Computed values

compound	system	theory	q_Hirshfeld(SiH3 group) [e]	q_Hirshfeld(SiH2 group) [e]	q_Hirshfeld(Cl) [e]	Hirshfeld spin population on the SiH3 group	Hirshfeld spin population on the SiH2 group	Hirshfeld spin population on the Cl atom
gaseous Si2H5Cl⁻	doublet, anion of: chlorodisilane	ωB97X-D3(BJ)	-0.32	-0.25	-0.43	0.29	0.53	0.18